TaW2MoN4 (space group P-3m1) by DFT (r2SCAN) => length of lattice vector a 2.857 Å, unit cell dimension c 11.60 Å
TaP (space group I41md), (110) surface, 7.0 Å film by DFT-PBEsol => average nearest-neighbour interatomic distance 2.445 Å, vertical distance between the film's topmost and bottommost nuclei 6.129 Å, smallest interatomic separation 2.365 Å
PbCdTe2 (space group R3m) by PBE+D3(BJ) => me* 0.26 mₑ
GeSi2C2Sn (space group Cm) by DFT-PBEsol => cell volume per atom 15.1 Å^3/atom
BaSrCuO3 (space group Pmmn), (100) surface, 7.4 Å film by DFT-PBE => workfunction 2.24 eV
Ru3Al (space group Fm-3m), neutral Ru vacancy (V_Ru) (next to 8 Ru), supercell size: 32 atoms by DFT (LDA) => D(E) averaged from about 0.4 eV below to about 0.4 eV above EF 1.175 states/eV per atom
MnP-type nickel monosilicide by r2SCAN+rVV10 => D(E) averaged from about 0.2 eV below to about 0.2 eV above EF 0.253 states/eV per atom
gamma-gallium(II) selenide (space group R3m), 2D sheet, 3L by PBE+D3(BJ) => cleavage energy Ecl 0.31 J m⁻²
ordered Si0.5Ge0.5O2 (space group C2221) by LAK => ΔH_mix relative to GeO2 (P41212) and SiO2 (P41212) 15.97 meV atom⁻¹
(11-20)-oriented Mg2AsCl surface (space group R3m), 10.9 Å thick by PBE+D3 => calculated band gap 0.75 eV
Si (silicon), (111) surface plane, 15.8 Å thick hydrogen-passivated film by DFT-PBEsol => CBM depth below vacuum 3.90 eV
VS2 (vanadium disulfide) (space group P-3m1), 2D sheet, 4L by DFT-PBE => D(E) averaged from about 0.2 eV below to about 0.2 eV above EF 0.697 states/eV per atom
HfMoN2 (space group P-6m2), B-for-N substitution (B_N), 1 in every 18 substituted by DFT-PBEsol => length of lattice vector a 2.933 Å, unit cell dimension c 5.791 Å, ⟨dNN⟩ (dopant site, 6-fold coordination) 2.251 Å, relative change in volume per atom 0.741 %
ordered Hf2Al0.25Ga0.75 (space group P422) by DFT-PBE => D(E) averaged from about 0.4 eV below to about 0.4 eV above EF 0.948 states/eV per atom, ΔH_mix relative to Hf2Ga (I4/mcm) and Hf2Al (I4/mcm) -1.244 meV atom⁻¹
Si2CO2, Al-for-Si substitution (Al_Si) in a sheet, 1 in every 8 substituted by DFT-PBE (remark: doubtful: it includes the strain energy of another functional's geometry) => substitution energy 1.00 eV
MoTeSe, 2D sheet by revPBE => workfunction 4.53 eV